amorphous SiO2 with 4.1 Si-CH3 per nm², one impact of a neutral 25 eV Ar atom, incident along the normal, on a line that passes 1.54 Å from O 3.2 Å below the top and 1.40 Å from O 5.8 Å below the top, slab at 0 K, at the moment of the greatest force on the projectile; r2SCAN+rVV10 on r2SCAN geometries (remark: not checked against measurements; one trajectory, not a mean; a learned potential made the glass); E_pot − E_pot(slab at rest, projectile at ∞): 14.46 eV
rutile SnO2 (space group P42/mnm), Pt on Sn's site, charge +1, spin 1/2, about D2h symmetry, nucleus: O with 1 Pt at 2.00 Å and 2 Sn at 2.08 to 2.11 Å, 2.0 Å from the atom with the most spin, mean of 4 alike; HSE; net p-electron spin within the atom's projector augmented-wave sphere: 0.022 electrons
reaction Ru(hfac)2(CO)2(g) + 5/2 CH3OH(g) + 6 O2(g) → Ru(s) + 6 CO2(g) + 17/2 CO(g) + 12 HF(g), hfac: hexafluoroacetylacetonate; rev-vdW-DF2 (remark: this method missed its lab check, putting depositions too far uphill); ΔE_rxn (electronic): -19.84 eV; reaction free energy ΔG(T = 200 °C, pi = 1 bar for each gas): -33.00 eV; reaction free energy ΔG(T = 300 °C, pi = 1 bar for each gas): -35.53 eV; reaction free energy ΔG(T = 400 °C, pi = 1 bar for each gas): -38.06 eV
the gas-phase dissociation Pt(CO)2(NCMe) → Pt(CO)2 + MeCN, NCMe: acetonitrile; B2GP-PLYP-D3(BJ)//ωB97X-D3(BJ) (remark: not checked against measurements); energy required to break the bond at T = 0 K: 0.45 eV
polar orthorhombic Hf0.5Zr0.5O2 (space group Pca2_1) with 6.25% of the cations replaced by Mg and 12.5% by Ta, fully relaxed, single Hf13Zr13Ta4Mg2O64 SQS; HSE06 on r2SCAN+rVV10 geometries (remark: not checked against measurements); calculated band gap Eg (counting any defect levels): 5.04 eV
amorphous Ga-Zn oxide (Ga:Zn = 5:1), O atom (bonded to 2 Ga and 1 Zn; 3.59 Å from the defect) at interstitial H (charge +1; as a hydroxyl; nearest metals Ga at 2.5 Å, Ga at 2.5 Å, Ga at 2.8 Å, Zn at 3.1 Å and Zn at 3.3 Å); LAK on r2SCAN geometries (remark: such values missed their lab check; a learned potential made the glass); ¹⁷O quadrupolar coupling constant C_Q: 5.33 MHz
the reaction Rh(acac)(cod)* → Rh(cod)* + acac* on Rh(111) precovered with 4.5 C2H5 per nm², 1.57 nm² cell, acac: acetylacetonate, cod: 1,5-cyclooctadiene; rev-vdW-DF2 (remark: the barrier may be too high, as the path starts above the reactants' lowest state); TS Rh···O distance (bond cleavage): 2.29 Å; abs(ν_imag) at the TS, rigid slab: 51 cm-1; q_Bader(ads) at the TS: -0.36 e; change in forward activation energy on including zero-point energy: -0.03 eV
a shorted capacitor of tetragonal (P4mm) PbZr0.5Ti0.5O3 (001) between Ir-ended IrAl(001) electrodes, 16 cation planes thick, ending in (Zr,Ti)O2 below and PbO above, ordered alloy, CsCl-type IrAl strained to fit the film, abrupt single-domain model, polarized toward the top interface; TASK on r2SCAN+rVV10 geometries (remark: not checked against measurements; the electrode is strained by up to 5.7%; sensitive to the k-mesh); internal electric field along the film normal (positive along the polarization): -0.5 MV/cm